{"formula": "gas-phase protolysis Ru(C2H5)Cp(CO)2 + HCOOH → Ru(HCOO)Cp(CO)2 + C2H6", "xc": "r²SCAN-D4//ωB97X-D3(BJ)", "remark": "the same calculation in ωB97M-V missed its lab check on transition metals' reaction enthalpies", "298 K reaction enthalpy [kJ/mol]": -53.9}